[transition-state theory on r2SCAN+rVV10 with PBEsol's prefactor] isolated S adatom on Rh(110) (remark: this method missed its lab check on barriers; the slab's magnetism may be an artefact): k_hop per path along the easiest direction (T = 25 °C) = 160000 s⁻¹, k_hop per path along the easiest direction (T = 100 °C) = 4.1e+06 s⁻¹, k_hop per path along the easiest direction (T = 250 °C) = 1.7e+08 s⁻¹, k_hop per path along the easiest direction (T = 400 °C) = 1.3e+09 s⁻¹
[DFT (r2SCAN)] α-quartz silica in P3221, substitutional hafnium on the silicon site next to a fluorine interstitial, N↑ − N↓ equivalent to 0 μB at q = +1 and 1 μB at q = 0, higher-lying local minimum at q = 0 (remark: it has rearranged away from the named sites; the same atoms are lower as another defect; one vibration describes it poorly; one charge would lose its carrier to a band; such values missed their lab check): effective harmonic phonon energy of the q = +1 potential energy curve in the +1/0 configuration coordinate diagram = 25 meV, effective harmonic phonon energy of the q = 0 potential energy curve in the +1/0 configuration coordinate diagram = 26 meV